Computed values

rev-vdW-DF2//r2SCAN+rVV10 gives the reaction AsCl3(g) → AsCl2* + Cl* (dissociative adsorption) at two bonded surface atoms (bare Si and bare Si) on otherwise H-covered Si(110) (1.25 nm² cell) (remark: not checked against measurements) an adsorption energy before reaction (negative if bound) of -0.54 eV and a ΔE_rxn from the separated reactants to the product of -2.87 eV.
r2SCAN+rVV10 gives the reaction O-SiMe3* + NH2 → O-SiMe2(CH2)* + NH3 (hydrogen abstraction by a radical; following O-H* + SiMe3(NMe2) → O-SiMe3* + HNMe2; the grafted Si is bonded to one O of the surface) on α-cristobalite SiO2(101) with single silanols (one OH per surface Si) at 4.9 per nm² (surface cell area 1.63 nm²) (remark: not checked against measurements) an adsorption energy before reaction (negative if bound) of -0.50 eV, an energy change on going from the separated reactants to the separated products of -0.36 eV, a reaction energy from separated reactants to adsorbed products, before desorption of -0.52 eV and a desorption energy of the volatile product of 0.16 eV.